First-principles data

Calculations on the (100) face of intermetallic Ag₃Zn₄Al₄ [P-1] (9.4 Å film) with vdW-DF-cx yield a density of states within about 0.2 eV of the Fermi level of 0.332 states/eV per atom. Calculations on the (11-20) surface of MgHg2Zn2Te5 [R3m] (4.5 Å film) with HISS yield an electron affinity of 3.1 eV. Calculations on KC2N5H4O6 [P1] with SCAN+rVV10 (remark: doubtful: it includes the strain energy of another functional's geometry) yield an energy of formation of -0.5 eV per atom. With GGA-PBEsol, we obtain for an In_Ga center (3-fold site) in intermetallic FeGa₃ [P4₂/mnm] (1 in 24) a substitution energy of 0.6 eV.